methylated amorphous SiO2 (a model of SiOCH), with 2.8 Si-CH3 and 1.4 OH per nm², reaction O-H* + GeCl4 → O-GeCl3* + HCl, 1.45 nm² cell, gas at 10 Pa; transition-state theory on ωB97M-V//r2SCAN+rVV10 (remark: not checked against measurements; one patch of a glass that a learned potential made; the slab may have a lower form); Arrhenius activation energy for desorption of the gaseous product at 250 °C 0.20 eV; base-10 logarithm of the product desorption rate constant in s⁻¹ at 250 °C 12.4